Simulation summary

According to hybrid DFT (HSE06), orthorhombic BeB2C2 (Pmmn) has a computed smallest direct gap of 1.65 eV.

According to DFT (r2SCAN), tetragonal CrZrO4 (I41md) has a shear modulus G of 94 GPa and a modulus of elasticity of 246 GPa.

At the r2SCAN+U level, orthorhombic Nb2VO6 (Pbcn) shows a net magnetic moment μ of 0.0 μ_B/atom.

According to DFT (r2SCAN), orthorhombic Sc3Si (Cmcm) has a theoretical density of 3.09 g/cm^3, a cohesive energy of 4.68 eV per atom and a density of states at the Fermi level of 0.592 per eV per atom.

At the DFT (r2SCAN) level, monoclinic Y2Ti3N6 (C2/m) shows a volume of 12 Å³/atom.

According to HSE06+D3, triclinic MnRuO3(SO4) (P-1) has a computed smallest direct gap of 1.17 eV and a theoretical density of 3.59 g/cm^3.

At the DFT (r2SCAN) level, monoclinic Al3C2N (P21/m) shows a volume of 11 Å³/atom.

At the r2SCAN+rVV10 level, Nb2OTe2 (C2/m) shows a volume of 22 Å³/atom.